Simulation summary

Calculations on atomic Br adsorbed on hydroxylated α-Al2O3(0001), with 15.3 bridging OH per nm² (coverage 0.73 per nm²) with RPBE-D3//r²SCAN+rVV10 (remark: not checked against measurements) yield a ΔE_ads (negative means binding) of -0.97 eV and an adsorption energy relative to ½ Br2 of 0.15 eV. Calculations on BH3 adsorbate on a hydroxylated monoclinic HfO2(-111) surface with terminal and bridging OH coverages of 2.3 and 2.3 per nm², respectively (0.76 intact molecules per nm²) with r²SCAN+rVV10 (remark: not checked against measurements; counts from the monomer, though the vapour can be largely dimers) yield a ΔE_ads (negative means binding) of -2.06 eV. Calculations on NH3 on bare germanium(111), (2×2) with adatoms and rest atoms (0.60 intact molecules per nm²) with r²SCAN+rVV10 (remark: this method missed its lab check; a bond of the surface opens) yield a ΔE_ads (negative means binding) of -0.64 eV. Calculations on Mo(NtBu)2(NMe2)2 adsorbed on TiN(111), with a full layer of O in the places of the next N, and H on one O in three (0.62 intact molecules per nm²) with r²SCAN+rVV10 (remark: not checked against measurements; an idealized termination; at best metastable, as a reacted form is lower in r2SCAN+rVV10) yield a ΔE_ads (negative means binding) of -1.01 eV.